Computed values

SnS2 (space group P-3m1) (1T polytype, in tension along [2-1-10], other stresses relaxed) was studied in r2SCAN+rVV10, where its relative change in volume ΔV/V_0 under 1% tensile strain equals 0.5 %, its relative change in volume ΔV/V_0 under 2.5% tensile strain equals 1.1 %, its relative change in volume ΔV/V_0 under 5% tensile strain equals 1.9 %, its relative change in volume ΔV/V_0 under 7.5% tensile strain equals 2.7 %, its relative change in volume ΔV/V_0 under 10% tensile strain equals 3.3 % and its relative change in volume ΔV/V_0 under 12.5% tensile strain equals 4.3 %. HfSi2 (space group No. 63) (C49 phase (c < a < b setting), (100)[001] shear, remaining stress components relaxed to zero) was studied in r2SCAN (remark: past the first instability in r2SCAN), where its volume strain ε_V under 14% applied shear strain equals 2.7 %, its volume strain ε_V under 17.5% applied shear strain equals 3.9 %, its volume strain ε_V under 21% applied shear strain equals 5.3 %, its volume strain ε_V under 24.5% applied shear strain equals 6.8 % and its volume strain ε_V under 28% applied shear strain equals 8.4 %.